DFT results

CuAl2Se3I (space group Cm, No. 8)
functional: HSE06 hybrid DFT
calculated lowest direct band-gap energy E_dir: 2.416 eV

Cu2InAlS2Se2 (100) surface (space group C2, No. 5), 13.8 Å thin film
functional: HSE06 hybrid DFT
calculated lowest direct band-gap energy E_dir: 2.110 eV

brookite TiO2 (space group Pbca), (010) surface, 13.8 Å film
functional: r2SCAN meta-GGA
calculated lowest direct band-gap energy E_dir: 2.717 eV
expt.: bulk TiO2 (brookite, Pbca): band gap = 3.0 eV

SrCa2O3 (space group P-3m1, No. 164)
functional: HSE06 hybrid DFT
calculated lowest direct band-gap energy E_dir: 5.319 eV